First-principles data

When adsorbed CH3 on Ir(111) is calculated with rev-vdW-DF2, the smallest bond length between C of the adsorbate and Ir of the surface is 2.12 Å and the C–H bond distance in the adsorbate is 1.10 Å.